Calculated properties

monoclinic Ca4Te2SeS (space group P2/m, no. 10), calculated at 600 K by r2SCAN+rVV10 => wavenumber below which modes carry 50% of the heat in a polycrystal with 100 nm grains 61 cm-1, wavenumber below which modes carry 90% of the heat in a polycrystal with 100 nm grains 129 cm-1
hexagonal zirconium zinc antimonide Zr5ZnSb3 (space group P63/mcm, no. 193) by PBEsol+SOC => temperature coefficient of resistance (TCR) at 300 K 0.36 % per K, specific electrical resistance at 77 K 7.8 μΩ·cm, lowest 8 nm nanowire resistivity among the three axes at 300 K 55 μΩ·cm, electronic mean free path λ at T = 300 K weighted by contribution to the current 5.9 nm, Drude relaxation time at 300 K 16 fs, Wiedemann–Franz electronic thermal conductivity at 300 K 14 W/mK
tetragonal magnesium iron chromium oxide MgFeCrO4 (space group P4122, no. 91), calculated at 600 K by r2SCAN+U => Λ_median of heat-carrying phonons 58 nm, median group velocity of heat-carrying phonons 4.4 km s⁻¹, median heat-carrier lifetime 12 ps
orthorhombic sodium manganese vanadium oxide NaMnVO4 (space group Pnma, no. 62) by r2SCAN+U and HSE06 => position of the strongest infrared absorption band 736 cm-1, IR intensity of the most intense mode 1069 km/mol, total integrated IR intensity 4826 km/mol, highest polar LO phonon frequency 929 cm-1